| Compound | Symmetry | Functional | Magnetization M [μ_B/atom] |
|---|---|---|---|
| HgMo₃Se₆ | #187 | r2SCAN+rVV10 | 0.00 |